α-cristobalite SiO2(101) with 4.9 single silanols per nm², band of the O-H stretch of OH bonded to Si (one mode per cell) at the reacting site before the step In-O-H* + HfCl4 → In-O-HfCl3* + HCl (earlier: InMe3 binds at O-H and loses Me as CH4, then H2O replaces the grafted group's Me with OH, releasing CH4 (twice)), 1.6 nm² cell by rev-vdW-DF2 (remark: such values missed their lab check in r2SCAN+rVV10) -> harmonic wavenumber 3666 cm-1